Compound; Symmetry; Method; Resistivity times mean free path along worst axis [×10⁻¹⁶ Ω m²]
CaHg4F12; I4/mmm; r²SCAN; 45.9
Y2CoGa4Ge2; I4/mmm; r²SCAN; 71.3
YPtSn3; Cmmm; r²SCAN; 100
InPd; Cmcm, No. 63; r²SCAN; 12.3